At the r²SCAN level, a Ga atom (bonded to 4 O; 3.80 Å from the defect) at interstitial H (charge -1; as H on metal; nearest metals Ga at 1.7 Å, In at 2.1 Å, Zn at 3.5 Å, Ga at 3.6 Å and Ga at 3.8 Å) in In-Ga-Zn oxide (amorphous, 1:2:1 metal atomic ratio) (remark: not checked against measurements; a learned potential made the glass; usually not the lowest form at this charge; includes a lasting rearrangement of the glass; without the cell's charged background, about 0.2 eV higher per unit of positive charge; with the core hole its sign may differ) shows a Ga 1s binding energy shift without final-state effects, relative to the Ga average in the defect-free film of -0.17 eV and an initial-state contribution to the Ga 1s binding energy shift, referenced to the same atom with no defect present of -0.02 eV.
At the r²SCAN level, a Ga atom (bonded to 4 O; 2.89 Å from the defect) at an O vacancy (charge +2; the missing O was bonded to 2 Ga and 1 Zn; nearest metals Zn at 1.5 Å, Ga at 2.1 Å, Ga at 2.9 Å, Zn at 3.1 Å and Ga at 3.3 Å) in a-Ga-Zn-O (cation ratio Ga:Zn = 1:1) (remark: not checked against measurements; a learned potential made the glass; includes a lasting rearrangement of the glass; without the cell's charged background, about 0.2 eV higher per unit of positive charge; with the core hole its sign may differ) shows a Ga 1s binding energy shift without final-state effects, relative to the Ga average in the defect-free film of 0.16 eV and an initial-state contribution to the Ga 1s binding energy shift, referenced to the same atom with no defect present of 0.37 eV.
According to r²SCAN, a Ga atom (bonded to 4 O; 3.82 Å from the defect) at interstitial H (charge -1; as a hydroxyl; nearest metals Ga at 2.3 Å, Ga at 2.5 Å, Ga at 2.6 Å, Zn at 2.7 Å and Ga at 2.9 Å) in a-Ga-Zn-O (cation ratio Ga:Zn = 5:1) (remark: not checked against measurements; a learned potential made the glass; metals trap two of the electrons; without the cell's charged background, about 0.2 eV higher per unit of positive charge; with the core hole its sign may differ) has a Ga 1s binding energy shift without final-state effects, relative to the Ga average in the defect-free film of -0.67 eV and an initial-state contribution to the Ga 1s binding energy shift, referenced to the same atom with no defect present of -0.10 eV.
According to r²SCAN, a Ga atom (bonded to 4 O; 1.71 Å from the defect) at an O vacancy holding one H (charge +1; as H on metal; the missing O was bonded to 2 Ga and 1 Zn; nearest metals Ga at 1.7 Å, Ga at 1.7 Å, Zn at 2.6 Å, Ga at 3.5 Å and Zn at 3.5 Å) in amorphous In-Ga-Zn oxide (In:Ga:Zn = 2:3:1) (remark: not checked against measurements; a learned potential made the glass; includes a lasting rearrangement of the glass; without the cell's charged background, about 0.2 eV higher per unit of positive charge; with the core hole its sign may differ) has a Ga 1s binding energy shift without final-state effects, relative to the Ga average in the defect-free film of 0.05 eV and an initial-state contribution to the Ga 1s binding energy shift, referenced to the same atom with no defect present of 0.01 eV.